Formula & Symmetry & System & Method & Remark & Result \\
\hline
α-cristobalite SiO2(101) surface with 2.4 OSi(CH3)3 and 2.4 OH groups per nm² & - & B atom (in BH3; bonded to 3 H, and to C and Si of the surface) of reacted BH3 (turned into CH6B (with CH3 from the slab, on Si)), adsorption density 0.61 nm⁻² & HSE06 ΔSCF on r²SCAN+rVV10 geometries & not checked against measurements; one of several forms of this termination; other products may be lower & EB(B 1s) − EB(B 1s of B bonded to 3 H in gas-phase BH3) -3.75 eV \\
clean TiN(100) surface & - & B atom (in B2H5; bonded to 3 H and B, and to Ti of the surface) of the adsorbed product of the step B2H6 → H* + B2H5* (B2H6 dissociates at its B-H bond), adsorption density 0.86 nm⁻² & r²SCAN ΔSCF on r²SCAN+rVV10 geometries & not checked against measurements; the product may have lower forms & vacuum-referenced B 1s binding-energy shift (work function of the adsorbate-free surface added) vs. gas-phase B2H6 (B bonded to 4 H and B) -4.66 eV; initial-state contribution to the B 1s core-level shift relative to B bonded to 4 H and B in gas-phase B2H6 (work function of the adsorbate-free surface added) -1.12 eV; final-state contribution ΔE_final to the B 1s BE shift from B bonded to 4 H and B in gaseous B2H6 (vacuum-referenced by adding the adsorbate-free surface's work function) -3.54 eV \\
h-BN & P63/mmc, #194 & B_{N}–Al_{B} pair, at the measured lattice, charge +2, atom: B with 3 N at 1.53 to 1.67 Å and 1 Al at 2.11 Å, part of the defect & r²SCAN ΔSCF & such values missed their lab check, which had only other elements & B 1s core-level shift (CLS) referenced to the ideal bulk crystal 2.08 eV; B 1s initial-state CLS vs. defect-free bulk 3.45 eV; final-state contribution to the B 1s core-level shift relative to the perfect crystal -1.37 eV \\
fluorinated (001) surface of monoclinic HfO2 with a bridging F coverage of 7.6 nm⁻² & - & B atom (bonded to 3 Cl, and to O of the surface) of intact adsorbed BCl3, adsorption density 0.95 nm⁻² & PBEsol ΔSCF on r²SCAN+rVV10 geometries & not checked against measurements; one of several forms of this termination; the surface is metastable, as it has a lower form; partly dissociated, with a bond stretched by over 18% & EB(B 1s) − EB(B 1s of B bonded to 3 Cl in gas-phase BCl3) -1.79 eV \\
clean β-Ga2O3(010) surface & - & B atom (in B2H5; bonded to 3 H and B, and to O of the surface) of reacted B2H6 (split into B2H5 (on O) and H (on Ga)), adsorption density 0.73 nm⁻² & PBEsol ΔSCF on r²SCAN+rVV10 geometries & not checked against measurements; the surface is metastable, as it has a lower form; other products may be lower & B 1s CLS vs. the B site with 4 H and one B as bonded neighbors in gas-phase B2H6 0.45 eV \\
wurtzite BeO & - & B_{Be} center, charge -1, atom: B with 3 O at 1.53 to 1.56 Å and 2 Be at 1.84 to 1.85 Å, part of the defect & r²SCAN ΔSCF & such values missed their lab check, which had only other elements & B 1s BE shift referenced to the boron-on-beryllium defect with charge +1 -4.78 eV; initial-state term of ΔEB(B 1s) (reference: B on the Be site, defect charge +1) -4.22 eV; final-state relaxation contribution to the B 1s BE shift (reference: B on the Be sublattice at charge +1) -0.56 eV \\
2H-AlN & - & Be_{Al}–B_{Al} pair, charge -1, atom: B with 4 N at 1.62 to 1.73 Å, part of the defect & r²SCAN ΔSCF & such values missed their lab check, which had only other elements & B 1s BE shift referenced to the boron-on-aluminum defect with charge 0 -0.65 eV; initial-state term of ΔEB(B 1s) (reference: B on the Al site, defect charge 0) -0.64 eV; final-state relaxation contribution to the B 1s BE shift (reference: B on the Al sublattice at charge 0) -0.01 eV \\
magnesium oxide (MgO) & Fm-3m, #225 & F_{O}–B_{Mg} pair, charge +2, atom: B with 3 O at 1.40 to 1.41 Å and 3 Mg at 2.44 Å, part of the defect & HSE06 ΔSCF on r²SCAN geometries & such values missed their lab check, which had only other elements & B 1s BE shift referenced to the boron-on-magnesium defect with charge +1 0.29 eV \\